We ran PBE on rhombohedral scandium aluminum nitride Sc3Al2N5 (R-3m) and found that its directionally averaged hole effective mass (harmonic mean) is 0.420 m0.